Simulation summary

When tetragonal HfNbNi (No. 129) is calculated with HSE06, the calculated band-gap energy is 0.00 eV.